First-principles data

TM predicts that Br₂Mg (space group No. 166) (at the lattice parameters of MgCl₂) has a theoretical minimum vertical band gap of 5.296 eV. Experimentally, unstrained Br2Mg (P-3m1) has a band gap of 8.2 eV.